Computed values

Task: estimate the PBEsol result for MgHfGa<sub>6</sub> [P4/mmm].
Answer: C33 137.3 GPa, C44 35.73 GPa, Poisson's ratio ν<sub>H</sub> in the Hill approximation 0.309, polycrystalline longitudinal sound velocity 4.115 km/s, transverse wave speed c<sub>T</sub> in a polycrystalline solid 2.164 km/s and θ<sub>D</sub>^el 280.9 K